tetragonal Al1 Ga2 in P4/mmm, tetragonal, neutral native aluminum interstitial, 54-atom cell, Ga-rich growth conditions by PBEsol → formation enthalpy 0.35 eV